compound & space group & system & theory & remark & top optical phonon [cm-1] \\
\hline
BaP2O6 & P-31m & - & PET-MAD-S 1.6 (machine-learned potential) & without LO-TO splitting & 922 \\
Ni-Cu-In compound NiCuIn4 & P4/mmm & lattice parameters set to NiAgIn4 values & PET-OMat-S (machine-learned potential) & without LO-TO splitting & 147 \\
Cu3As (copper arsenide) & P6322 & - & DFT (PBEsol) & without LO-TO splitting & 250 \\
Lu2S2BrI & Pmm2 & - & MACE-MPA-0+D3(BJ) (machine-learned potential) & without LO-TO splitting & 310 \\
Mg2Cd2ZnSe5 & Imm2 & - & SevenNet-0 (machine-learned potential) & without LO-TO splitting & 266 \\
Hf-Fe compound HfFe5 & F-43m & at a pressure of 7.5 GPa & r2SCAN meta-GGA & without LO-TO splitting & 439 \\
AcCuOTe & P4/nmm & - & SevenNet-0 (machine-learned potential) & without LO-TO splitting & 391 \\
In4AlP5 & I-4m2 & - & GFN1-xTB (tight binding) & without LO-TO splitting & 366 \\